Simulation summary

At the r²SCAN+rVV10 level, ZnCdSb$_2$ in #29 shows a crystal density of 6.60 g/cm^3, a decomposition energy (negative if stable) of 17 meV/atom and an energy of cohesion of 2.19 eV atom⁻¹.

According to r²SCAN+rVV10, HgP$_2$ in #33 has a crystal density of 6.40 g/cm^3, a decomposition energy (negative if stable) of 3 meV/atom and an energy of cohesion of 2.61 eV atom⁻¹.

At the r2SCAN meta-GGA level, Ra$_3$TeO$_6$ in #14 shows a crystal density of 8.43 g/cm^3, a decomposition energy (negative if stable) of -143 meV/atom and an energy of cohesion of 4.74 eV atom⁻¹.

According to r2SCAN meta-GGA, Al2HgGeAs4 in I-42m has a crystal density of 5.43 g/cm^3, a decomposition energy (negative if stable) of 35 meV/atom and an energy of cohesion of 3.18 eV atom⁻¹.

At the r2SCAN meta-GGA level, Ta$_4$Ba$_3$KO$_{12}$ in #229 shows a crystal density of 8.43 g/cm^3, a decomposition energy (negative if stable) of 14 meV/atom, an energy of cohesion of 6.76 eV atom⁻¹ and a Fermi-level density of states of 0.20 per eV per atom.

According to r2SCAN meta-GGA, Al4B9 in R-3m has a crystal density of 3.05 g/cm^3, a decomposition energy (negative if stable) of -1 meV/atom, an energy of cohesion of 5.46 eV atom⁻¹ and a Fermi-level density of states of 0.10 per eV per atom.

Experiment gives PbO2 (Pbcn) a density of 9.8 g/cm³ (α, columbite, X-ray density). Experiment gives PbO2 (P42/mnm) a cohesive energy of 3.34 eV per atom (heats of formation). According to r2SCAN meta-GGA, α-PbO2 in Pbcn has a crystal density of 9.66 g/cm^3, a decomposition energy (negative if stable) of -44 meV/atom and an energy of cohesion of 3.80 eV atom⁻¹.

When MgGeN2 (Pna21) is measured, the density is 4.41 g/cm³ (X-ray density, X-ray powder diffraction). According to r2SCAN meta-GGA, orthorhombic MgGeN2 in Pna21 has a crystal density of 4.42 g/cm^3, a decomposition energy (negative if stable) of -255 meV/atom and an energy of cohesion of 4.53 eV atom⁻¹.

Experiment gives Rb2O2 (Immm) a density of 3.8 g/cm³. At the r2SCAN meta-GGA level, rubidium peroxide in #71 shows a crystal density of 3.81 g/cm^3, a decomposition energy (negative if stable) of -93 meV/atom and an energy of cohesion of 2.92 eV atom⁻¹.

At the r2SCAN meta-GGA level, GaO in P42/m shows a crystal density of 4.29 g/cm^3, a decomposition energy (negative if stable) of 39 meV/atom and an energy of cohesion of 4.57 eV atom⁻¹.

In experiments on PtO2 (P-3m1), the density is 10.2 g/cm³. At the r2SCAN meta-GGA level, CaCl2-type platinum(IV) oxide shows a crystal density of 11.73 g/cm^3, a decomposition energy (negative if stable) of -171 meV/atom and an energy of cohesion of 4.41 eV atom⁻¹.

At the DFT (PBEsol) level, AlNi$_2$PrSi$_2$ in #65 shows a crystal density of 6.30 g/cm^3 and a Fermi-level density of states of 0.33 per eV per atom.

According to r²SCAN+rVV10, In4SeS3 in Pm has a crystal density of 5.40 g/cm^3, a decomposition energy (negative if stable) of 8 meV/atom and an energy of cohesion of 3.50 eV atom⁻¹.

At the r2SCAN meta-GGA level, Ag$_2$AsS$_3$ in #8 shows a crystal density of 4.79 g/cm^3, a decomposition energy (negative if stable) of 27 meV/atom and an energy of cohesion of 3.04 eV atom⁻¹.

According to r2SCAN meta-GGA, Zn$_2$Pd$_3$ in #65 has a crystal density of 10.53 g/cm^3, a decomposition energy (negative if stable) of 27 meV/atom, an energy of cohesion of 3.55 eV atom⁻¹ and a Fermi-level density of states of 0.26 per eV per atom.

According to DFT (PBEsol), GaSc$_3$B in #221 has a crystal density of 3.75 g/cm^3, a decomposition energy (negative if stable) of 225 meV/atom and a Fermi-level density of states of 1.11 per eV per atom.